Computed values

Sn2GeC5 [No. 44] by HSE06 hybrid DFT → calculated band gap 0.00 eV
MnCuSi [No. 8] by r2SCAN meta-GGA → volume 12.3 Å³/atom
VPt4Se8Te2 [No. 156] by r2SCAN+D3(BJ) (remark: without LO-TO splitting) → highest zone-center phonon frequency 237 cm-1
Pb4Cu4TeSSe4 [P-1], +1.2% biaxial strain in the (100) plane by DFT (PBEsol) → energy relative to the unstrained cell 0.790 meV/atom, mean in-plane stress, positive in tension 0.482 GPa
CaZn2S3 [No. 12] by DFT (PBEsol) → volume 17.9 Å³/atom
Pt3Ni3Mg2 [No. 47], cell parameters taken from Pt3Ni3Zn2 by r2SCAN meta-GGA → bulk modulus 209 GPa
MnPd2 [No. 63] by PBEsol+DMFT (remark: not the ground state) → largest lasting moment of a d shell in the paramagnet 3.983 μB, largest instantaneous moment of a d shell 4.071 μB
Li2InGa4 [No. 12] by PET-MAD-S 1.6 (machine-learned potential) (remark: doubtful: it relaxed to a cell whose proportions differ from the given one's by over 8%) → bulk modulus 38 GPa
Ir7Ge2Si2 [No. 156] by DFT-LDA (remark: doubtful: it includes the strain energy of another functional's geometry) → formation energy -0.10 eV/atom
MgZnGeO4 [No. 8] by WC → calculated band gap 1.98 eV
V4CrCo3 [No. 123], +2% equibiaxial strain in (001) by r2SCAN meta-GGA (remark: doubtful) → net magnetic moment 0.63 μB/atom
ordered NaGaSe0.5Te1.5 [No. 42], -1.2% equibiaxial strain in (010) by DFT (PBEsol) → mean electron effective mass 0.22 m_e